Simulation summary

crystal  case  method  remark  result
a free-standing (001) film of 6 cation layers cut from monoclinic (P21/c) ZrO2  2×1 cell, bare, doped with 1 Ti for Zr per 54 Å² cell, dopants in the second cation layer  r²SCAN+rVV10  not checked against measurements  E<sub>sol</sub> (from rutile TiO<sub>2</sub>, releasing m-ZrO<sub>2</sub>) 0.052 eV per Ti; vacuum-level offset of the doped film minus that of the undoped film (dopant-side face relative to the opposite face) 0.03 eV
a free-standing (010) film of 6 cation layers cut from polar orthorhombic (Pca21) HfO2  polar axis c, 2×1 cell, bare, doped with 1 Ti for Hf per 53 Å² cell, dopants in the middle layers  LDA on r²SCAN+rVV10 geometries  not checked against measurements  E<sub>sol</sub> (from rutile TiO<sub>2</sub>, releasing m-HfO<sub>2</sub>) 0.127 eV per Ti